rhombohedral InAlO3 (space group R32), Pb_{In}, 1 out of 8 by optB88-vdW (remark: doubtful: it includes the strain energy of another functional's geometry) → substitutional energy 2.7 eV
tetragonal LaCu2Si2 (space group I4/mmm), Ga_{Si}, 1 out of 10 by PET-OMat-S (machine-learned potential) → substitutional energy 0.4 eV
cubic ordered Sn0.375Si0.125Ge0.5 (space group P-43m), Sb_{Sn}, 1 out of 12 by PET-OMat-S (machine-learned potential) → substitutional energy 0.3 eV
triclinic ordered In0.5Ga0.5Sb (space group P1), Hg_{In} (site 1 of 3), 1 out of 6 by DFT (PBEsol) → substitutional energy 0.6 eV
TaWSSe3 (space group P3m1), Bi substituting for Ta, 1 in 4 by PBE+D3(BJ) → substitutional energy 4.3 eV
orthorhombic Co3NiSi8 (space group Pmmm), Fe_{Co} (site 1 of 2), 1 out of 6 by DFT (PBE) → substitutional energy 0.5 eV
B1 indium nitride, Hf_{In}, 1 out of 16 by DFT (PBEsol) → substitutional energy -3.8 eV
monoclinic In3GaGeTe5 (space group C2), P_{Te} (site 5 of 5), 1 out of 15 by PET-MAD-S 1.6 (machine-learned potential) → substitutional energy 0.6 eV
β-tungsten disilicide, vanadium replacing tungsten, 1 out of 9 by r2SCAN meta-GGA (remark: doubtful) → substitutional energy -0.9 eV
chalcopyrite AgInSe2 (space group I-42d), Pb substituting for Ag, 1 in 8 by DFT (PBE) → substitutional energy 0.5 eV
orthorhombic ordered Ge0.75Si0.25O2 (space group Cmmm), In_{Si}, 1 out of 4 by DFT (PBE) → substitutional energy 5.6 eV
GeSi3 (space group R-3m), Ga substituting for Ge, 1 in 8 by DFT (PBE) → substitutional energy 0.5 eV
CuAu-ordered Ga0.5Al0.5As, Ge_{As}, 1 out of 16 by DFT (PBE) (remark: doubtful) → substitutional energy 1.5 eV
trigonal GaAl2N3 (space group P3m1), O_{N} (site 5 of 6), 1 out of 24 by DFT (PBE) (remark: doubtful) → substitutional energy -0.3 eV
Nb3B2 (space group P4/mbm), Cr substituting for Nb (6-fold site), 1 in 18 by SevenNet-l3i5 (machine-learned potential) → substitutional energy 1.7 eV
rhombohedral ordered Si0.5Ge0.5 (space group R-3m), As_{Ge} (next to 4 Ge), 1 out of 16 by r2SCAN meta-GGA → substitutional energy 0.5 eV